Within PBE, Zn substituting for Ge (site 1 of 2) in Ge (space group P63/mmc) (1 in 36) is found to have an electronic DOS in a window of about ±0.4 eV centered on the Fermi energy of 0.466 states/eV per atom.
The (11-20) face of ordered Hg$_{0.5}$Zn$_{0.5}$Se (space group #160) (film thickness 8.5 Å) was studied in PBE+D3(BJ), where its electron affinity equals 4.6 eV.